PBEsol predicts that Cl substituting for O (site 1 of 9) in La4LuScO9 [Cm] (1 in 18) has a total spin moment ms of the cell of 1 Bohr magnetons.

PBEsol predicts that a neutral As interstitial in InGa7P7As [Cm] (32-atom cell) (remark: doubtful: the moment doesn't fit the electron count, so bands are partly filled on this k-mesh) has a total spin moment ms of the cell of 0.634 Bohr magnetons and a largest on-site spin moment of 0.071 Bohr magnetons.

HSE12 gives the neutral Vac_Pd defect (next to 12 Pd) in cubic MnPd7 [Fm-3m, No. 225] (32-atom cell) (remark: not the ground state; doubtful) a total spin moment ms of the cell of 28.14 Bohr magnetons.

GAM predicts that a neutral Mn vacancy in HMnNiO3 [Cmc21] (24-atom cell) has a total spin moment ms of the cell of 3 Bohr magnetons and a largest on-site spin moment of 3.044 Bohr magnetons.